When PtHfS<sub>4</sub> (space group No. 10) is calculated with PBE+D3(BJ), the average S-site bond length (3 nearest neighbors) is 2.483 Å.

We ran PBE+D3(BJ) on PdPtS2 (space group C2/m) and found that its average S-site bond length (3 nearest neighbors) is 2.312 Å.

When S2SiO6 (space group P21/c) is calculated with DFT (LDA), the average S-site bond length (3 nearest neighbors) is 1.549 Å.

We ran DFT-PBEsol on V<sub>3</sub>NbS<sub>8</sub> (space group No. 12) and found that its average S-site bond length (3 nearest neighbors) is 2.354 Å.

When MoSnZr<sub>2</sub>S<sub>8</sub> (space group No. 10) is calculated with rVV10, the average S-site bond length (3 nearest neighbors) is 2.573 Å.

We ran DFT-r2SCAN on NbVS<sub>4</sub> (space group No. 14) and found that its average S-site bond length (3 nearest neighbors) is 2.425 Å.

We ran r²SCAN+D3(BJ) on VMo<sub>2</sub>WS<sub>8</sub> (space group No. 6) and found that its average S-site bond length (3 nearest neighbors) is 2.409 Å.

We ran r²SCAN+D3(BJ) on TaZr<sub>3</sub>S<sub>8</sub> (space group No. 10) and found that its average S-site bond length (3 nearest neighbors) is 2.538 Å.

When TaNS (space group No. 14) is calculated with DFT (LDA), the average S-site bond length (3 nearest neighbors) is 2.506 Å.

We ran PBE+D3(BJ) on ordered W<sub>0.5</sub>Mo<sub>0.5</sub>S<sub>2</sub> (space group No. 6) and found that its average S-site bond length (3 nearest neighbors) is 2.431 Å.

We ran DFT-PBEsol on TaFeO<sub>2</sub>S<sub>2</sub> (space group No. 10) and found that its average S-site bond length (3 nearest neighbors) is 2.298 Å.

We ran DFT-PBE on HfTi2VS8 (space group P2) and found that its average S-site bond length (3 nearest neighbors) is 2.458 Å.

We ran PBE+D3(BJ) on PtNbS<sub>4</sub> (space group No. 10) and found that its average S-site bond length (3 nearest neighbors) is 2.444 Å.